Crystal  Theory  Minimum adsorbate–surface Ru–Al distance [angstrom]  Nearest-neighbour distance from adsorbate Ru to surface Ru [angstrom]  Minimum adsorbate–surface C–Al distance [angstrom]  Longest Ru–C bond in the adsorbed species [angstrom]  Longest C–C bond in the adsorbed species [angstrom]
Ru(cyclo[CCHCHCHCHCH]) adsorbed on Al-terminated RuAl(100)  rev-vdW-DF2  2.46  2.99  2.04  2.29  1.44